Calculated properties

Ga substituting for Sn in SnGeSi4 in P-3m1 (1 in 6) was studied in GGA-PBEsol, where its electronic density of states near the Fermi level (within about 0.4 eV) equals 0.108 states/eV per atom.

Within BEEF-vdW, the Al1 Ga2 La1 Pt1 (100) surface in No. 44 (12.8 Å thick) is found to have a work function φ of 4.16 eV.

Within r²SCAN, the (100) surface of Ni5Al3 in Pbam (7.4 Å film) is found to have a work function φ of 4.44 eV.

the Ca1 Cl2 Cs2 I2 (100) surface in No. 139 (13.5 Å thick) was studied in HSE, where its specific surface energy equals 0.17 J/m2.

A 2D sheet of niobium(IV) telluride in No. 187 (1L) was studied in rVV10, where its electronic density of states near the Fermi level (within about 0.2 eV) equals 1.089 states/eV per atom.

Si(Co) (6-fold site) in Co7 Ge6 Ti4 in No. 229 (substitution level 1/14) was studied in GGA-PBEsol, where its electronic density of states near the Fermi level (within about 0.4 eV) equals 0.883 states/eV per atom.

Ge1 P4 Pd2 Si5 in No. 1 was studied in PET-MAD-S 1.6 (machine-learned potential), where its compression modulus equals 104 GPa.

Within PBEsol+D3(BJ), the Cs5 F4 H1 (110) surface in No. 87 (6.7 Å thick) is found to have an ionization potential (IP) of 2.99 eV.

Within HSE, the Mo2 N4 Nb1 Ti1 (11-20) surface in No. 187 (7.1 Å thick) is found to have a work function φ of 3.76 eV.

Sn(Ge) in Heusler FeCo2Ge in No. 225 (substitution level 1/8) was studied in GGA-PBEsol, where its electronic density of states near the Fermi level (within about 0.4 eV) equals 1.107 states/eV per atom, its spin polarization near E_F equals -65.60 %, its net spin magnetisation per cell equals 43.35 Bohr magnetons and its largest on-site spin moment equals 2.819 Bohr magnetons.

Within rSCAN, a sheet of Hf2SnS5Se is found to have an ionization potential (IP) of 6.67 eV.

Cd4ZnS4Te in Imm2 was studied in r²SCAN, where its ΔE_f equals -0.76 eV atom⁻¹.

Ga(Sc) (next to 2 As, 3 Sb and 1 Te) in As1 Sb2 Sc4 Te1 in No. 10 (substitution level 1/16) was studied in LDA (remark: doubtful: it includes the strain energy of another functional's geometry), where its energy of substitution equals 2.93 eV.

the C1 N1 Nb1 Ta1 (11-20) surface in No. 156 (6.0 Å thick) was studied in r²SCAN, where its specific surface energy equals 2.89 J/m2.

Within HSE, neutral Si(Ge) in Ge2 La6 Se3 Si1 in No. 12 (36-atom cell, chemical potentials of the pure elements) (remark: doubtful: it includes the strain energy of another functional's geometry) is found to have a defect formation energy of 0.46 eV.

Sn(Si) in Cu1 Sc3 Si2 Zn3 in No. 157 (substitution level 1/6) was studied in MS-PBEl (remark: doubtful: it includes the strain energy of another functional's geometry), where its energy of substitution equals 0.51 eV.

Cu4 Mg1 Sc1 in No. 216 was studied in r²SCAN, where its cell length a equals 7.002 angstrom.

Within r²SCAN, Co8 In3 Mn4 Zn1 in No. 221 (remark: doubtful) is found to have a V/N of 13.1 Å³/atom.

Within Stillinger-Weber (force field), Cd4 Se1 Te3 in No. 38 is found to have a V/N of 32.3 Å³/atom.

Within LDA, Ir substituting for Cu in Cu3Sn in P63/mmc (1 in 18) (remark: doubtful: it includes the strain energy of another functional's geometry) is found to have an energy of substitution of 0.12 eV.

Pt1 S6 Sn2 in No. 12 was studied in HSE12, where its calculated bandgap equals 2.58 eV.

Within HSE, a (001) film of NiAu (about 14 Å thick, with Ag for the outermost Au) is found to have a magnetization M of 0.38 μ_B/atom.

Within GGA-PBEsol, the Mg1 Pb2 S3 (100) surface in No. 71 (7.9 Å thick) is found to have a CBM depth below vacuum of 3.19 eV.

Within GGA-PBEsol, CoAg3Ti4 in C222 is found to have an optical reflectivity at a wavelength of 589 nm of 58.06 %, an optical constant n at 589 nm of 3.162, an optical constant k at λ = 589 nm of 3.582, an optical constant n at 193 nm of 1.400 and an optical constant k at λ = 193 nm of 2.083.